Simulation summary

CuAg₂N (space group C2/m) / MACE-MPA-0 (machine-learned potential) / volume: 14.2 Å^3/atom
Al₃GaO₄ (space group C2), biaxially strained by -1% in the (001) plane / HSE06 hybrid DFT / calculated band gap: 3.22 eV